Calculated properties

With PBE+D3(BJ), we obtain for a 2D form of Sn$_2$GeSe$_6$ [C2/m] (thickness of 2 layers) an electron affinity of 5.50 eV.

Calculations on the (001) facet of ferruccite (NaBF$_4$) [Cmcm] (film 13.8 angstroms in thickness) with GGA-PBE yield an electron affinity of 1.71 eV.

With PBE+D3, we obtain for the zinc-blende SnC (110) surface [F$\bar{4}$3m] (slab thickness 3.6 Å, H-passivated) an electron affinity of 2.01 eV.

Calculations on a 2D form of 4H-SnS$_2$ (thickness of 4 layers) with PBE+D3 (remark: doubtful) yield an electron affinity of 5.37 eV. In experiments on SnS2 (P-3m1), the electron affinity is 4.16 eV (single crystal, 300 K, slight surface contamination, possible band bending, XPS and IPES).

Calculations on a 2D form of InGaSe$_2$ [P6$_3$mc] (1L) with PBE+D3(BJ) (remark: doubtful) yield an electron affinity of 4.45 eV.

With GGA-PBEsol, we obtain for the (010) surface of Nb2AsP [Imm2] (3.4 Å film) an electron affinity of 4.85 eV.

Calculations on the HfTiO$_4$ (110) surface [I4$_1$md] (film 7.1 angstroms in thickness) with GGA-PBEsol yield an electron affinity of 5.05 eV.

With GGA-PBE, we obtain for the wurtzite CdTe (10$\bar{1}$0) surface [P6$_3$mc] (film 16.2 angstroms in thickness) an electron affinity of 4.24 eV. When CdTe (zinc blende, F-43m) is measured, the electron affinity is 4.3 eV.

Calculations on a 2D form of Bi$_4$S$_3$Se$_3$ [C2/m] (thickness of 2 layers) with r2SCAN+D3(BJ) yield an electron affinity of 5.13 eV.

With rev-vdW-DF2, we obtain for the ZnSnAsSb (11$\bar{2}$0) surface [R3m] (film 8.5 angstroms in thickness) an electron affinity of 4.50 eV.

With HSE06@PBE, we obtain for the MgZnO$_2$ (010) surface [Pmc2$_1$] (film 11.2 angstroms in thickness) an electron affinity of 3.01 eV.

Calculations on the TiO$_2$ (10$\bar{1}$1) surface [P3$_2$21] (film 3.9 angstroms in thickness) with GGA-PBEsol yield an electron affinity of 4.76 eV. In the lab, TiO2 (phase not stated) shows an electron affinity of 4.2 eV (approximate, solar cell photoanode).

Calculations on the GaAlAs$_2$ (11$\bar{2}$0) surface [P3m1] (film 6.0 angstroms in thickness) with HSE yield an electron affinity of 4.33 eV.

With r²SCAN, we obtain for vanadium-site tin (site 2 of 2) in a sheet of V$_2$MoO$_8$ (1 of 6 replaced) (remark: doubtful) an electron affinity of 7.10 eV.

Calculations on the Ga$_2$AsCl (100) surface [Pmn2$_1$] (film 6.0 angstroms in thickness) with GGA-PBEsol yield an electron affinity of 4.73 eV.

Calculations on the (010) surface of SnGe3Te4 [Cm] (10.6 Å film) with GGA-PBEsol yield an electron affinity of 4.24 eV.

With HSE06@PBE, we obtain for a 2D form of WMoS$_4$ [Cm] (thickness of 2 layers) (remark: doubtful) an electron affinity of 3.79 eV.

Calculations on the InGa$_2$P$_3$ (11$\bar{2}$0) surface [P3m1] (film 3.9 angstroms in thickness) with PBE+D3(BJ) yield an electron affinity of 3.49 eV.

With HSE, we obtain for a 2D slab of AlInGa10Te10Se2 (remark: doubtful) an electron affinity of 3.66 eV.

Calculations on the (001) surface of LuNbO4 [P2/c] (5.2 Å film) with r2SCAN+rVV10 yield an electron affinity of 3.21 eV.

With GGA-PBE, we obtain for the KMgAs (100) surface [P4/nmm] (film 6.9 angstroms in thickness) an electron affinity of 3.04 eV.

With r²SCAN, we obtain for the PbZnSSe (10$\bar{1}$0) surface [P6$_3$mc] (film 6.8 angstroms in thickness) an electron affinity of 3.29 eV.

With HSE06@PBE, we obtain for a 2D form of H$_4$MgCdO$_4$ [C2/m] (thickness of 2 layers) an electron affinity of 1.28 eV.

Calculations on the LiMgN (001) surface [Pnma] (film 7.5 angstroms in thickness) with GGA-PBEsol yield an electron affinity of 2.65 eV.

With r2SCAN+D3(BJ), we obtain for a 2D form of 2H ε-GaSe (thickness of 4 layers) an electron affinity of 3.84 eV. When GaSe (phase not stated) is measured, the electron affinity is 3.35 eV.

Calculations on the Cd$_2$SSe (100) surface [Pmn2$_1$] (film 4.2 angstroms in thickness) with DFT-LDA yield an electron affinity of 4.00 eV.

With PBE0@PBE, we obtain for the Cd$_2$ZnS$_2$Se (100) surface [I$\bar{4}$m2] (film 8.1 angstroms in thickness) an electron affinity of 3.54 eV.

With DFT-LDA, we obtain for the monoclinic ZrO$_2$ (010) surface [P2$_1$/c] (film 7.9 angstroms in thickness) an electron affinity of 1.90 eV. As measured, ZrO2 (phase not stated) has an electron affinity of 2.4 eV.

Calculations on the zinc-blende HgTe (110) surface (film 13.8 angstroms in thickness) with HSEsol yield an electron affinity of 4.48 eV. Experiment gives HgTe (F-43m) an electron affinity of 5.5 eV.

With GGA-PBEsol, we obtain for the (001) facet of clausthalite (PbSe) (film 12.2 angstroms in thickness) an electron affinity of 3.61 eV. When PbSe (Fm-3m) is measured, the electron affinity is 4.2 eV.

With HSE06@PBE, we obtain for the InAlN$_2$ (11$\bar{2}$0) surface [R3m] (film 9.9 angstroms in thickness) an electron affinity of 4.04 eV.

With DFT-LDA, we obtain for a 2D form of 3R-MoS$_2$ (1L) an electron affinity of 4.38 eV. When MoS2 (P63/mmc) is measured, the electron affinity is 4 eV.